Simulation summary

| Formula | Space group | Method | Result |
|---|---|---|---|
| Ca2Mg15In2 | R-3m | r²SCAN | width of hyperbolic range 0.00 eV; mean interband ε2 from 800 to 2500 nm 70 |
| Ti3PtGa2 | P4/mmm | r²SCAN | interband ε2 (0.5 eV) 41; interband ε2 (0.75 eV) 32; interband ε2 (1 eV) 31; interband ε2 (1.25 eV) 31; interband ε2 (1.5 eV) 26; interband ε2 (2 eV) 22 |